Calculated properties

According to PBE, TiAl$_{3}$O$_{6}$ (#146) (remark: doubtful) has a density of states within about 0.4 eV of the Fermi level of 0.326 states/eV per atom and a spin polarisation near the Fermi level of 98.64 %.
According to LDA (VWN), IrSe$_{2}$ (#12) has a density of states within about 0.4 eV of the Fermi level of 0.290 states/eV per atom.